Simulation summary

We ran r2SCAN+rVV10 on a top Hf atom (originally bonded to 6 F; already out on the surface, 6.3 Å from its lattice site) carrying 3 tfac (the surface has 3 F fewer; tfac = trifluoroacetylacetonate) on fluorinated m-HfO2(-111), F areal density 18.3 × 10¹⁴ cm⁻² (in a rebuilt form of the surface, 1.31 nm² cell) (remark: a state may be metastable; crowded by its periodic images; the surface has many rebuilt forms, and lower ones may exist; the surface is metastable, as it has a lower form) and found that its QTAIM charge of the Hf atom is 2.83 e, its sum of the Bader charges of the ligands is -1.93 e, its distance the Hf atom is displaced outwards is -0.06 Å, its minimum Hf-surface bond length is 2.13 Å and its number of remaining Hf–surface bonds is 2.